hafnium zirconium indium nitride Hf$_{6}$ZrInN$_{8}$ [I4/mmm, #139]
functional: r²SCAN
N(E) within ~0.4 eV of E$_{F}$: 0.290 states/eV per atom

barium hafnium tantalum oxide Ba$_{2}$HfTaO$_{6}$ [P4/mmm, #123]
functional: GGA-PBEsol
N(E) within ~0.4 eV of E$_{F}$: 0.186 states/eV per atom

titanium tantalum silicide TiTaSi$_{2}$ [P$\bar{6}$m2, #187]
functional: r²SCAN
N(E) within ~0.4 eV of E$_{F}$: 0.465 states/eV per atom

dhcp Al [P6$_{3}$/mmc, #194]
functional: r2SCAN+D4
N(E) within ~0.4 eV of E$_{F}$: 0.332 states/eV per atom

CuInSTe [R3m, #160], Ni$_\text{Cu}$, substituted fraction x = 1/7
functional: GGA-PBEsol
N(E) within ~0.4 eV of E$_{F}$: 0.298 states/eV per atom

tungsten rhenium oxide WRe$_{2}$O$_{9}$ [P4/mmm, #123], N$_\text{O}$ (site 1 of 4), doped with 5.56% nitrogen
functional: r²SCAN
N(E) within ~0.4 eV of E$_{F}$: 0.175 states/eV per atom

HgGeN$_{2}$ [P3m1, #156]
functional: GGA-PBEsol
N(E) within ~0.4 eV of E$_{F}$: 0.167 states/eV per atom

NbW2MoSe8 [P-6m2]
functional: PBE+D3(BJ)
N(E) within ~0.4 eV of E$_{F}$: 0.217 states/eV per atom

molybdenum arsenide MoAs$_{2}$ [I4/mmm, #139]
functional: PBE+D3(BJ)
N(E) within ~0.4 eV of E$_{F}$: 0.643 states/eV per atom

lutetium hydride LuH$_{2}$ [I4/mmm, #139], ε$_{biaxial}$ = -2%, strain plane (001)
functional: WC
N(E) within ~0.4 eV of E$_{F}$: 0.191 states/eV per atom

rock-salt HfC [Fm-3m], Zr substituting for Hf, 1 in 16
functional: LDA
remark: doubtful
N(E) within ~0.4 eV of E$_{F}$: 0.143 states/eV per atom

Li$_{2}$PdIn intermetallic [F$\bar{4}$3m, #216], Ga$_\text{In}$, substituted fraction x = 1/8
functional: vdW-DF-C09
N(E) within ~0.4 eV of E$_{F}$: 0.369 states/eV per atom